When the reaction O-H* + Ru(EtCp)2 → O-Ru(EtCp)* + EtCpH (Ru(EtCp)2 = bis(ethylcyclopentadienyl)ruthenium) on disordered RuO2 layer on Ru(0001), with 3.8 OH per nm² (a model of ruthenium's native oxide) (1.57 nm² cell) is calculated with r2SCAN+rVV10 (remark: one patch of a glass that a learned potential made), the Bader charge of the reacting O atom at the transition state is -1.01 e, the Bader charge of the reacting H atom at the transition state is 0.38 e and the Bader charge of the reacting Ru atom at the transition state is 0.83 e.